First-principles data

According to DFT (PBE), a sheet of Pb2Ge2SSe2Te (remark: doubtful) has a VBM depth below vacuum of 4.40 eV.
At the PBE0@PBE level, cubic AlP(110) surface (7.8 Å film) shows a VBM depth below vacuum of 6.60 eV.